Computed values

| Crystal | Space group | Case | Functional | Remark | Result |
|---|---|---|---|---|---|
| clean (111) surface of platinum | - | N atom (bonded to 3 Pt of the surface) of adsorbed atomic N, at a coverage of 0.94/nm² | r2SCAN on r2SCAN+rVV10 geometries | - | Bader charge on N in the ground state -0.59 e; net Bader charge of the core-ionized nitrogen atom, core-hole charge included -0.76 e; adsorbate's uptake of Bader electrons in response to core ionisation (overstates the charge transfer) 1.17 |
| bare InP(110) | - | N atom (bonded to H and 2 Si, and to In of the surface) of intact adsorbed SiMe3(NHSiMe3), coverage 0.68 per nm² | r2SCAN on r2SCAN+rVV10 geometries | - | Bader charge on N in the ground state -1.92 e; net Bader charge of the core-ionized nitrogen atom, core-hole charge included -1.57 e; adsorbate's uptake of Bader electrons in response to core ionisation (overstates the charge transfer) 0.23 |
| wurtzite GaN | P63mc | As on N's site next to a vacancy of Ga, charge -3, atom: N with 3 Ga at 1.84 to 1.86 Å, 2.2 Å from the defect | r²SCAN | - | ground-state Bader charge of N -1.60 e; defect-induced change in the Bader charge on nitrogen 0.01 e |
| Ge(100)-(2×1) slab with one OH at the same end of every dimer in a row and one H at the opposite end | - | N atom (in N2, which has no bond to the surface; bonded to N; accepting an H bond from O; one of 2 alike) of reacted N2O (split into N2 (with no bond to the surface) and O (on Ge)), at a coverage of 0.78/nm² | r2SCAN on r2SCAN+rVV10 geometries | other products may be lower | Bader charge on N in the ground state 0.07 e |
| HfZrO4 | Pc | N on O's site next to Ta on Hf's site, polar orthorhombic phase, Hf and Zr in alternate (001) planes, charge +2, on the O site with 2 Hf at 2.04 to 2.13 Å and 1 Zr at 2.17 Å, atom: N with 1 O at 1.55 Å, 1 Ta at 2.13 Å, 1 Hf at 2.18 Å and 1 Zr at 2.33 Å, part of the defect | r²SCAN | - | ground-state Bader charge of N -0.93 e |
| clean (100) surface of copper | - | N atom (bonded to 2 C and Si, and to Cu of the surface) of intact adsorbed SiMe3(NMe2), at a coverage of 0.99/nm² | r2SCAN on r2SCAN+rVV10 geometries | - | Bader charge on N in the ground state -1.44 e |
| hydroxylated monoclinic ZrO₂(1̄11) surface (4.5 bridging OH/nm²) | - | N atom (in C4H13HfN2O; bonded to 2 C and Hf, and to Zr of the surface) of the adsorbed product of the step O-Hf(NMe2)3* + H2O → O-Hf(NMe2)2(OH)* + HNMe2 (earlier: Hf(NMe2)4 binds at O-H and loses NMe2 as HNMe2), at a coverage of 0.75/nm² | r2SCAN on r2SCAN+rVV10 geometries | the product may have lower forms | Bader charge on N in the ground state -1.31 e; net Bader charge of the core-ionized nitrogen atom, core-hole charge included -1.22 e; adsorbate's uptake of Bader electrons in response to core ionisation (overstates the charge transfer) 0.22 |
| anatase TiO₂(001) hydroxylated to 4.7 terminal OH groups/nm² | - | N atom (bonded to 3 Si, and to Ti of the surface) of intact adsorbed trisilylamine, at a coverage of 0.78/nm² | r2SCAN on r2SCAN+rVV10 geometries | the real surface's full reconstruction is left out | Bader charge on N in the ground state -2.23 e; net Bader charge of the core-ionized nitrogen atom, core-hole charge included -1.72 e; adsorbate's uptake of Bader electrons in response to core ionisation (overstates the charge transfer) 0.24 |